DFT results

Compound	Symmetry	Case	Theory	Remark	Electron affinity [eV]
2H delafossite CuAlO2	-	(10-10) surface plane, 4.9 Å film	PBEsol	-	3.40
ordered AlAs0.6Sb0.4	R3m, #160	(11-20) surface plane, 6.2 Å film	HISS+SOC	-	4.85
Cs2TeI4	I4/mmm	(101) surface, 6.4 Å film	TASK	-	2.66
ordered Ga0.5Al0.5N	Cm, #8	(010) surface plane, 7.9 Å film	PBEsol+D3	-	3.52
CsCdTlCl6	P312, #149	(11-20) surface plane, 6.8 Å film	r²SCAN+D3(BJ)-ATM	-	5.17
CuHfNS	R-3m, #166	(11-20) surface plane, 9.0 Å film	TASK	-	3.35
SrRuFeO6	P312, #149	(11-20) surface plane, 5.0 Å film	PBEsol	-	5.33
CaTiF6	Fm-3m	(110) surface, 11.6 Å film	HSE06	-	4.36
SrPtH4	Immm, #71	(001) surface plane, 7.0 Å film	r²SCAN	-	3.85
BaCrO4	I4_1/amd, #141	(100) surface plane, 3.9 Å film	PBEsol	-	3.88
ordered AgCl0.5Br0.5	Fmm2, #42	(100) surface plane, 5.6 Å film	AM05	-	3.76
Sn3SeTe2	P-3m1, #164	(11-20) surface plane, 4.4 Å film	HSE06	-	3.52
Pd2Se3	-	neutral selenium-on-palladium antisite (SePd) in a sheet, 20-atom cell	LDA	-	4.77
Hg3STe2	Imm2, #44	(100) surface plane, 4.5 Å film	r²SCAN	-	3.82
Pb4SnTe5	Immm, #71	(100) surface plane, 4.5 Å film	HSE06	-	3.38
ordered In2SSe1.5Te0.5	-	two-dimensional structure	HLE16	doubtful	6.52
Na2PtI6	R-3, #148	two-dimensional structure, 1 layer	HSE06+D3(BJ)	-	4.69
ullmannite-type IrSbS	-	(001) surface plane, 12.1 Å film	HSE06	-	4.31
KTlS	P2_1/m, #11	(100) surface plane, 16.7 Å film	PBEsol	-	1.89
NdSF	P4/nmm, #129	(001) surface plane, 13.6 Å film	PBEsol	-	5.52
RhNbO4	-	(001)-oriented film, about 13 Å thick (on the ordered crystal's own axes)	r²SCAN	-	5.53
YSeF	P4/nmm	(101) surface, 10.1 Å film	HSE06	-	2.23
Sr2CdPAs	Cmc2_1, #36	(110) surface plane, 12.6 Å film	LDA	-	2.55
Cs5AuAs2	R-3m, #166	(11-20) surface plane, 15.3 Å film	HSE06	-	1.55